amorphous SiO₂ with 4.1×10¹⁴ OH/cm², reaction [C4H9O3P]H* + MoOCl4 → [C4H9O3P]MoOCl3* + HCl at a full inhibitor layer of butylphosphonic acid (bound by BuPO3H2 + OH* → PC4H10O3* + H2O; 3.4 per nm²), 1.45 nm² supercell, gas pressure 10 Pa; transition-state theory on rev-vdW-DF2//r2SCAN+rVV10 (remark: not checked against measurements; an unconfirmed saddle; one patch of a glass that a learned potential made; the slab has a lower form; with estimated vibrations); kB T² d ln k/dT for the reaction from the adsorbed state at 400 °C 0.81 eV; log k (base 10, k in s⁻¹) for the surface reaction from the adsorbed state at 400 °C 6.5; log10 of the reaction probability per surface collision at 400 °C -6.9